Computed values

When gaseous IrBr(CO)⁻ (doublet, anion of: bromo(carbonyl)iridium) is calculated with ωB97X-D3(BJ), the iridium–bromine distance is 2.468 angstrom, the iridium–carbon distance is 1.794 angstrom and the Br-Ir-C bond angle is 180 degrees.